{"formula": "(101)-oriented α-cristobalite SiO₂ with a single-silanol surface concentration of 4.9 × 10¹⁴ cm⁻²", "case": "F atom (bonded to P; one of 5 alike) of intact adsorbed PF5, areal coverage of 0.61 per square nanometer", "xc": "r2SCAN on r2SCAN+rVV10 geometries", "remark": "at best metastable, as a reacted form is lower", "atoms-in-molecules (AIM) charge on F in the ground state [e]": -0.80, "final-state Bader charge of F, including the core-hole charge [e]": 0.01, "gain in QTAIM electron population of the adsorbate due to the core hole (exaggerates the charge transfer)": 0.07, "range of initial-state F 1s core-level shifts among like atoms (max − min) [eV]": 0.27}